Simulation summary

AsInK2 (P6_3/mmc) (at the lattice parameters of K2NaAs) was studied in DFT (PBEsol), where its average distance from each atom to its closest neighbor equals 3.241 angstrom and its mean bond length between the In site and its 3 nearest neighbours equals 3.064 angstrom.